{"formula": "Pd1 Pt1 Si2", "sg": "Pmn2_1, no. 31", "case": "lattice fixed to that of PtNiSi2", "xc": "AM05", "DOS near EF (about ±0.2 eV) [states/eV per atom]": 0.201}
{"formula": "Al3As2Sb", "sg": "P3m1", "case": "-4.5% biaxial strain in the (11-20) plane, other dimensions held", "xc": "PBE", "min. optical phonon freq. at Γ (imag. as negative) [cm-1]": 41.29}